{"compound": "Ni substituting for Si at the (101) twin boundary in MnP-type NiSi", "system": "0.99 solute atoms per nm²", "method": "RPBE", "remark": "not checked against measurements; a lower structure may exist", "segregation energy at the most favorable site relative to the corresponding bulk NiSi site, negative if segregating [eV]": -0.26}